First-principles data

At the HSE06 hybrid DFT level, polar orthorhombic (space group No. 29) Hf0.5Zr0.5O2 co-substituted with Al (6.25% of cation sites) and Y (6.25% of cation sites) plus compensating O-site vacancies (3.12% of O sites) (fully relaxed (zero stress), one Hf14Zr14Al2Y2O62 SQS realization, single ferroelectric domain, Voigt axes 1 ∥ long lattice vector and 3 ∥ P counted from fluorite) (remark: not checked against measurements) shows an e33 of -1.56 C/m², an e31 of -0.13 C/m², an e32 of -1.77 C/m², an e15 of -0.19 C/m² and an e24 of 1.27 C/m².
At the r2SCAN+rVV10 level, an As atom (bonded to 3 H) of gaseous arsine (AsH3) (isolated, in vacuum) shows an As-H bond distance of 1.52 angstrom.
At the HSE06 on r2SCAN geometries level, an O atom (bonded to 3 Ga; 2.84 Å from the defect) at an O vacancy holding one H (charge -1; as H on metal; the missing O was bonded to 4 Ga; nearest metals Ga at 1.2 Å, Ga at 1.5 Å, Ga at 3.2 Å, Ga at 3.4 Å and Ga at 3.4 Å) in glassy Ga2O3 (remark: such values missed their lab check; a learned potential made the glass; metals trap two of the electrons, and in HSE06 such forms are almost never as stable as charge +1) shows a ¹⁷O quadrupole coupling constant (C_Q) of 5.79 MHz.
According to r2SCAN on r2SCAN+rVV10 geometries, a surface Zr atom (bonded to 6 O, and to N of the adsorbate; 0.9 Å below the adsorbate-free surface's top heavy atom; one of 3 alike) beside the adsorbed product of the step Hf(NMe2)4 → Hf(NMe2)3* + NMe2* on clean m-ZrO2(-111) (areal coverage of 0.75 per square nanometer) (remark: the product may have lower forms) has a Bader charge on Zr in the ground state of 2.61 e, a Bader charge on core-ionised Zr, counting the hole's positive charge of 2.62 e and a spread of the Zr 3d5/2 initial-state shifts across like atoms (highest minus lowest) of 0.23 eV.
At the r2SCAN meta-GGA level, η-AuSn4 (space group #68) (r²SCAN geometry, c < a < b setting) shows a ρλ along the a axis at constant λ of 12.9 ×10⁻¹⁶ Ω m², a ρλ along the b axis at constant λ of 15.0 ×10⁻¹⁶ Ω m², a ρ₀λ product along c (constant mean free path approximation) of 15.3 ×10⁻¹⁶ Ω m² and a ρ×λ figure of merit (constant mean free path, from the isotropic average of the conductivity tensor) of 14.3 ×10⁻¹⁶ Ω m².
According to HSE06 hybrid DFT, tellurium adatom on a free-standing trigonal-prismatic (2H) WS2 monolayer has a lowest-energy charge state for a mid-gap Fermi level of 0.00 e and an only stable charge state q of 0.00 e.
At the scalar-relativistic r2SCAN level, the Na–Ca pair (neutral atoms, isolated) (spin treatment: unrestricted, state: lowest found) shows a difference between the numbers of majority- and minority-spin electrons at 1.6 Å of 1, a difference between the numbers of majority- and minority-spin electrons at 1.8 Å of 1, a difference between the numbers of majority- and minority-spin electrons at 2 Å of 1, a difference between the numbers of majority- and minority-spin electrons at 2.2 Å of 1, a difference between the numbers of majority- and minority-spin electrons at 2.4 Å of 1 and a difference between the numbers of majority- and minority-spin electrons at 2.6 Å of 1.
According to transition-state theory on ωB97M-V//r2SCAN+rVV10, diethyl sulfide adsorbed on amorphous HfO2 film surface with an areal OH density of 6.7/nm² (slab cell with a surface area of 1.19 nm²) (remark: not checked against measurements; one patch of a glass that a learned potential made) has an Arrhenius activation energy of molecular desorption at 250 °C of 1.17 eV, a log10 of the first-order rate constant for molecular desorption in s⁻¹ at 150 °C of 2.9, a log10 of the first-order rate constant for molecular desorption in s⁻¹ at 250 °C of 5.6, a log10 of the first-order rate constant for molecular desorption in s⁻¹ at 350 °C of 7.4 and a log10 of the first-order rate constant for molecular desorption in s⁻¹ at 450 °C of 8.7.
According to harmonic transition-state theory on optB88-vdW//rev-vdW-DF2, the reaction Al(CH3CH(CH2)CH3)2(CH2CHCH2)* → Al(CH3CH(CH2)CH3)2* + CH2CHCH2* on Al/Co-terminated CoAl(110) (remark: the same calculation in rev-vdW-DF2 missed its lab check on barriers; a bond is so stretched that an adsorbate may be little more than its pieces; the program warned about an electronic state; no saddle, as the path falls straight to the products) has a base-10 logarithm of the forward reaction rate constant in s⁻¹ at 200 °C of 12.4, a base-10 logarithm of the forward reaction rate constant in s⁻¹ at 300 °C of 12.5 and a base-10 logarithm of the forward reaction rate constant in s⁻¹ at 400 °C of 12.6.
According to r2SCAN+rVV10, an O atom (in Cl3H3HfO4Ta; bonded to H, Ta and Hf) of the adsorbed product of the step Ta-O-H* + HfCl4 → Ta-O-HfCl3* + HCl (earlier: TaCl5 binds at O-H and loses Cl as HCl, then H2O replaces the grafted group's Cl with OH, releasing HCl (four times)) on α-cristobalite SiO2(101) with 4.9 single silanols per nm² (coverage 0.61 per nm²) (remark: the product may have lower forms) has an O-H bond distance of 0.96 angstrom, an O-Ta bond distance of 2.09 angstrom, an O-Hf bond distance of 2.15 angstrom and a height z (z = 0 at the top heavy atom of the adsorbate-free surface) of 2.8 angstrom.
According to transition-state theory on optB88-vdW//r2SCAN+rVV10, the reaction N-H* + HfCp(NMe2)3 → N-Hf(C5H5)(NMe2)2* + HNMe2 (HfCp(NMe2)3 = (cyclopentadienyl)tris(dimethylamido)hafnium) at a full inhibitor layer of trichloro(propyl)silane (bound by Si(nPr)Cl3 + H* → SiC3H7Cl2* + HCl; 2.6 per nm²), less one molecule per cell, on amorphous Si3N4 with 4.3 NH2 and 4.3 NH per nm² (1.16 nm² cell, gas at 10 Pa) (remark: not checked against measurements; its edge-sharing tetrahedra may be unusually reactive; one patch of a glass that a learned potential made; the slab has a lower form; with estimated vibrations) has an Arrhenius activation energy at 250 °C, relative to the adsorbed state of 1.90 eV, a log10 of the rate constant from the adsorbed state in s⁻¹ at 250 °C of -10.0, a log10 of the rate constant of the reverse reaction in s⁻¹ at 250 °C of 10.7 and a log10 of the probability of reaction per gas-surface collision at 250 °C of -20.7.
At the RPBE//r2SCAN+rVV10 level, tricarbonyl(2,3-dimethylbutadiene)ruthenium adsorbed on Ru(0001) + (2×2)-O_hcp at θ = 1/4 (slab cell with a surface area of 1.01 nm²) (remark: not checked against measurements) shows an adsorption energy for molecular (undissociated) adsorption, negative if favorable of -0.27 eV.